DFT results

Crystal, Space group, Case, Theory, Remark, Result, measured
Nb4P4SeS3, No. 5, -, PBE, "doubtful: the average over energy may be far from the value at the Fermi level itself, and can even change the other way", density of states within about 0.4 eV of the Fermi energy 0.520 states/eV per atom, -
4H-NbSe2, P-6m2, "S substituting for Se (site 2 of 4), 1 in 24", PET-OMat-S (machine-learned potential), doubtful: it includes the strain energy of another functional's geometry, substitution energy -0.28 eV, -
W3S4Se2, No. 8, -, LDA, doubtful: it includes the strain energy of another functional's geometry, heat of formation -0.87 eV/atom, -
ScAl3O6, Cm, "neutral Al vacancy (site 2 of 3), 30-atom cell", HSE03, -, calculated widest DOS gap near the Fermi level EF 4.181 eV; calculated energy gap between occupied and unoccupied states 0.574 eV; M_tot per cell 3 μB; highest spin moment of any atom 0.760 μB, -
Zn2STe(11-20) surface, No. 160, film 8.1 angstroms in thickness, PBE, -, conduction band minimum below the vacuum level 3.53 eV, -
Sb4S3Te3, No. 1, "neutral vacant Te site (site 3 of 3), calculated in a cell of 40 atoms", PBE+D3(BJ), -, mean outward displacement of first-shell atoms from the defect site -0.198 Å; maximum atomic displacement in the host lattice 0.471 Å, -
CaIn(100) surface, No. 139, film 10.9 angstroms in thickness, PBEsol, -, average nearest-neighbor distance 3.177 Å; z_max − z_min of the slab's atomic positions 10.38 Å; minimum interatomic distance 2.950 Å, -
TiSnS4, C2/m, "sheet, 2 layers", LDA, doubtful, density of states within about 0.2 eV of the Fermi energy 0.189 states/eV per atom, -
La3ScGe3(11-20) surface, No. 187, film 7.0 angstroms in thickness, PBE, -, density of states within about 0.2 eV of the Fermi energy 0.813 states/eV per atom, -
SnGe4STe4, No. 160, -, r2SCAN, -, hole effective mass (harmonic mean over directions) 0.063 m_0, -
Ag2Cu3Cl4Br(11-20) surface, No. 160, film 7.9 angstroms in thickness, PET-OMat-S (machine-learned potential), -, surface formation energy -0.02 J m-2, -
BeCdSSe, R3m, "(11-20) surface, 7.7 Å film", PBE+D3(BJ), doubtful: it includes the strain energy of another functional's geometry, surface formation energy 0.63 J m-2, -
alpha-iron(111) surface, -, film 7.2 angstroms in thickness, AM05, doubtful: it includes the strain energy of another functional's geometry, surface formation energy 3.49 J m-2, "Fe (δ, Im-3m): mean surface energy 2.22 J/m² (high temperature, printed temperature unit doubtful)"
Ba2HfZrO6, P4/mmm, "In substituting for Hf, 1 in 4", PBE, doubtful, M_tot per cell 0.471 μB; highest spin moment of any atom 0.022 μB, -
Ga8P6AsSb, No. 8, -, MACE-MPA-0 (machine-learned potential), -, bulk modulus 74 GPa, -
TiPt2TeSSe4, -, free-standing 2D crystal, PBEsol, -, mixing enthalpy ΔH_mix with respect to TiPt2S2Se4 and TiPt2Te2Se4 in the same 2D structure 42.89 meV atom⁻¹, -